DFT results

lithium niobite (LiNbO₂) (space group P6₃/mmc, hexagonal), Zr_Nb, biaxial ε_∥ = +1% on (0001), doping level 1/8 by r2SCAN meta-GGA -> calculated max. energy gap near E_F 1.534 eV, calculated energy of the lowest unoccupied state relative to the highest occupied state 0.000 eV